Calculated properties

Task: estimate the r2SCAN meta-GGA result for YNiZn₂ (space group Cmcm, #63).
Answer: average atomic basin volume of yttrium from Bader analysis 15.6 Å3, average atomic basin volume of nickel from Bader analysis 16.4 Å3 and average atomic basin volume of zinc from Bader analysis 17.5 Å3